DFT results

HSE06 on r²SCAN geometries gives an O atom (bonded to 1 In, 1 Ga and 1 Zn; to 3 In and 1 Zn without the defect; 2.58 Å from the defect) at an O vacancy (charge +2; the missing O was bonded to 2 In and 1 Ga; nearest metals Ga at 1.3 Å, In at 2.4 Å, In at 2.5 Å, Zn at 2.9 Å and In at 3.3 Å) in amorphous In-Ga-Zn oxide (In:Ga:Zn = 10:1:1) (remark: such values missed their lab check; a learned potential made the glass; includes a lasting rearrangement of the glass) a ¹⁷O quadrupolar coupling constant C_Q of 6.05 MHz.
HSE06 (partly with r²SCAN force constants) + T-matrix and Boltzmann transport gives the point defect As<sub>O</sub> in monoclinic HfO<sub>2</sub> (threefold-coordinated O site, charge state +5, As relaxed off-site into an interstitial–vacancy-like configuration, free-carrier scattering neglected, defect concentration 1×10²⁰ cm⁻³) (remark: the same calculation in r2SCAN missed its lab check on dopants that give free carriers; the defect's scattering is probably a little low; the host's anharmonic force constants fit less well than usual) a ⟨τ<sub>ph</sub>-def⁻¹⟩ at 1.5 THz of 21 ns⁻¹, a ⟨τ<sub>ph</sub>-def⁻¹⟩ at 2 THz of 120 ns⁻¹, a ⟨τ<sub>ph</sub>-def⁻¹⟩ at 3 THz of 150 ns⁻¹, a ⟨τ<sub>ph</sub>-def⁻¹⟩ at 4 THz of 160 ns⁻¹, a ⟨τ<sub>ph</sub>-def⁻¹⟩ at 6 THz of 200 ns⁻¹ and a ⟨τ<sub>ph</sub>-def⁻¹⟩ at 8 THz of 200 ns⁻¹.
PBE0-D3(BJ)//ωB97X-D3(BJ) predicts that the gas-phase reaction Al(N(CH<sub>3</sub>)<sub>2</sub>)3 + O → Al(CH<sub>3</sub>NCH<sub>2</sub>)(N(CH<sub>3</sub>)<sub>2</sub>)2 + OH (remark: the same calculation in ωB97M-V missed its lab check on activation energies; the saddle lies below the separated products) has a 298 K activation enthalpy for the triplet channel measured from the separated-reactant asymptote of -202.3 kJ mol⁻¹.
PBEsol ΔSCF on r²SCAN+rVV10 geometries gives a C atom (bonded to 3 H and C; one of 9 alike) of intact adsorbed Ta(NtBu)(NEt2)3 on bare Si(100), with buckled dimers (p(2×2)) (coverage 0.42 per nm²) (remark: its lab check passed, but had no case like this; at best metastable, as a reacted form is lower) a C 1s core ionization energy (relative to the vacuum level of the surface with no adsorbate, calibrated using one experimental peak) of 290.28 eV.